Computed values

| crystal | method | remark | result |
|---|---|---|---|
| interface between CoSi2 and Si(001), with Y segregated at the interface | r2SCAN with HSE06 band edges | this method failed its lab check | electron barrier 0.32 eV; hole barrier 0.80 eV |
| interface between Ru2Si and AlGaN2(10-10) | r2SCAN with HSE06 band edges | this method failed its lab check | electron barrier 1.76 eV; hole barrier 2.42 eV |
| GeS(100)/MgS(100) junction | r2SCAN+rVV10 | - | work of separation 0.34 J/m²; shortest distance across 3.07 Å; interface dipole 0.26 eV |
| HfN(100)/AlInN2(010) [wurtzite (10-10)] junction | r2SCAN+rVV10 | - | shortest distance across 2.08 Å; interface dipole -1.73 eV |